crystal & system & functional & remark & result \\
\hline
reaction IrCp(CO)2* → IrCp(CO)* + CO* on Ir(211) precovered with 5.5 H per nm² & periodic surface cell of 1.82 square nanometres & harmonic transition-state theory on RPBE//rev-vdW-DF2 & may be too fast, as any rise to the separated fragments isn't counted & log10 of the unblocked reaction probability per gas-surface encounter at 300 °C (no blocking by the layer) 0.0 \\
bare Rh(111) & ordered monolayer of the amine C18H39N (R-NH2 → RNH2*, R = octadecyl), 4.02 molecules per nm², 1 per cell & BEEF-vdW on rev-vdW-DF2 geometries & this kind of calculation missed its lab check; such changes were mostly too negative & ΔΦ -2.79 eV \\
zero-bias MIM junction of FE Hf$_{0.5}$Zr$_{0.5}$O$_2$(001) (Pca2_1) with W(110) on both sides & 8 cation planes thick, ordered alloy, bcc W strained to fit the film, abrupt single-domain model, polarization counted from cubic fluorite, with Ti in place of all the outermost cations at its top interface, polarized toward the top interface & RPBE on r2SCAN+rVV10 geometries & not checked against measurements & top-interface n-type SBH change from its stoichiometric value 0.13 eV \\
OH-terminated m-HfO$_2$(-111) (terminal OH: 2.3 nm⁻², bridging OH: 2.3 nm⁻²) & C atom (in C7H11NZr; bonded to 3 H and N; one of 2 alike) of the adsorbed product of the step O-H* + O-Zr(C5H5)(NMe2)2* → (O)2Zr(C5H5)(NMe2)* + HNMe2 (earlier: ZrCp(NMe2)3 binds at O-H and loses NMe2 as HNMe2), adsorbed at a surface density of 0.76 × 10¹⁴ per cm² & r2SCAN+rVV10 & the product may have lower forms & shortest C–H bond length 1.09 Å; max. C-H bond distance 1.10 Å; C–N bond length 1.47 Å; height relative to the topmost heavy atom of the surface before adsorption 1.4 Å \\
amorphous In-Ga-Zn-O (In:Ga:Zn = 3:1:1) & O atom (bonded to 2 In and 1 Ga; 3.32 Å from the defect) at an O vacancy (charge 0; the missing O was bonded to 3 In and 1 Zn; nearest metals In at 2.0 Å, In at 2.1 Å, Zn at 2.5 Å, In at 2.7 Å and Zn at 2.9 Å) & HSE06 on r2SCAN geometries & such values missed their lab check; a learned potential made the glass; it may ionize in a larger cell & ¹⁷O C_Q 5.67 MHz \\
ordered In$_{0.5}$Ga$_{0.5}$As & recoiling As atom, CuAu-type ordered zinc blende, 2 Ga + 2 In nearest neighbours, 144-atom supercell, 0 K, PKA ≈3° from [1-11] and 5° from the nearest bond, impact parameter 0.2 Å to the Ga atom 2.5 Å ahead along the path, single trajectory at E$_{PKA}$ = 9.95 eV & RPBE on r2SCAN geometries & not checked against measurements & stored energy of the relaxed damage 3.88 eV \\
one Si atom on free-standing monolayer 1H-WSe$_2$ with two Se vacancies, one in each face and as close as they can be & TS geometry for crossing the membrane & r2SCAN+rVV10 & bonds of the sheet break open & distance d from the membrane midplane 0.00 Å; atoms-in-molecules (Bader) charge of the silicon atom 0.55 e; m_Si within the PAW augmentation sphere 0.00 μ_B; d$_{min}$(guest Si–sheet W) 2.33 Å; largest atomic shift in the 2D host lattice 0.71 Å; substrate deformation energy 4.70 eV \\
amorphous In-Ga-Zn oxide (In:Ga:Zn = 10:1:1) & O atom (bonded to 4 In; 3.62 Å from the defect) at an O vacancy holding one H (charge +1; as H on metal; the missing O was bonded to 3 In and 1 Ga; nearest metals Ga at 1.9 Å, In at 2.3 Å, In at 2.5 Å, In at 2.8 Å and In at 3.5 Å) & LAK on r2SCAN geometries & such values missed their lab check; a learned potential made the glass & ¹⁷O C_Q 3.08 MHz \\
bare a-Al$_2$O$_3$ & surface Al atom (bonded to 3 O, and to N of the adsorbate; 0.2 Å below the adsorbate-free surface's top heavy atom) beside intact adsorbed HNMe2, adsorbed at a surface density of 0.90 × 10¹⁴ per cm² & HSE06 ΔSCF on r2SCAN+rVV10 geometries & one small patch, and a learned potential made the glass; its calibration, in a metal, may not carry over & Al 2p3/2 binding energy (referenced to the vacuum level of the adsorbate-free surface, calibrated to one measured line) 79.11 eV \\
first saddle point on the reaction path for Ge–Se bond rupture by HF in water-solvated GeH$_2$(OH)-SeGeH$_3$ (cluster model for GeSe) & 3 further explicit waters, etchant at 1 mol/L, associative path; at this point: Ge-F forms and 2 H transfers & ωB97M-V/SMD//B3LYP-D4 & - & Ge-Se WBO (bond to leaving group) 0.69; IAO partial charge of the central Ge 0.96 e; leaving Se atom charge (IAO) -0.57 e; forming-bond Ge–F Wiberg index 0.31 \\
amorphous oxide of In and Ga in the atomic ratio 2:1 & O atom (bonded to 2 In and 2 Ga; 2.17 Å from the defect) at an O vacancy (charge +2; the missing O was bonded to 1 In and 2 Ga; nearest metals Ga at 2.1 Å, Ga at 2.2 Å, In at 2.3 Å, Ga at 3.2 Å and In at 3.5 Å) & HSE06 on r2SCAN geometries & such values missed their lab check; a learned potential made the glass & ¹⁷O C_Q -2.42 MHz \\
RhCl₃* dissociation to RhCl₂* and Cl* on the Al/Rh-terminated RhAl(110) surface at a preadsorbed H coverage of 11.9 nm⁻² & lateral cell area: 1.01 nm² & harmonic transition-state theory on optB88-vdW//rev-vdW-DF2 & the same calculation in rev-vdW-DF2 missed its lab check on clean surfaces' barriers; it may split as it lands; may be too fast, as any rise to the separated fragments isn't counted & log10 of the forward rate constant in s⁻¹ at 200 °C 7.9; log10 of the forward rate constant in s⁻¹ at 300 °C 8.8; log10 of the forward rate constant in s⁻¹ at 400 °C 9.4 \\
amorphous oxide of In and Ga in the atomic ratio 1:2 & H atom (of a hydroxyl; nearest O at 0.979 and 2.14 Å; its O has Ga at 1.90 Å (which has 4 O), Ga at 1.94 Å (4 O)) at interstitial H (charge +1; as a hydroxyl; nearest metals Ga at 2.4 Å, Ga at 2.4 Å, Ga at 3.0 Å, Ga at 3.1 Å and In at 3.4 Å) & LAK on r2SCAN geometries & such values missed their lab check, which had only other elements; a learned potential made the glass & electric quadrupole coupling constant C_Q of the ²H nucleus 0.254 MHz; EFG tensor asymmetry 0.13 \\
a shorted capacitor of wurtzite Al0.67Sc0.33N (0001) on Ti-ended TiN(111) and under W(110) & 8 cation planes thick, ordered alloy with zigzag chains of the rarer cation, rock-salt TiN and bcc W strained to fit the film, abrupt single-domain model & r2SCAN+rVV10 & not checked against measurements & lower principal strain of the bottom electrode to fit the film (positive if tensile) -5.6 %; higher principal strain of the bottom electrode to fit the film (positive if tensile) -5.1 %; lower principal strain of the top electrode to fit the film (positive if tensile) -4.7 %; higher principal strain of the top electrode to fit the film (positive if tensile) 3.2 % \\
tungsten disulfide & recoiling W atom, 2H, 6-fold S-coordinated PKA, 150 atoms, T = 0 K, r2SCAN+rVV10 lattice constants, PKA direction [-1 0.52 0.48 0.11] at 36° to a bond, impact parameter 0.9 Å on the W atom 3.0 Å ahead, one run, E$_{PKA}$ = 35.7 eV & PBEsol on r2SCAN geometries & not checked against measurements & trajectory maximum of E$_{pot}$ − E$_{pot}$(perfect crystal) 25.18 eV \\
(101)-oriented α-cristobalite SiO$_2$ with a single-silanol surface concentration of 4.9 × 10¹⁴ cm⁻² & O atom (in C4H10InO3; bonded to O and In; accepting an H bond from O) of the adsorbed product of the step O-InEt2* + O3 → O-InEt(OOOEt)* (earlier: InEt3 binds at O-H and loses Et as C2H6), adsorbed at a surface density of 0.61 × 10¹⁴ per cm² & HSE06 ΔSCF on r2SCAN+rVV10 geometries & not checked against measurements; the product may have lower forms & ΔBE(O 1s) vs. O bonded to O in O$_3$(g) -3.89 eV \\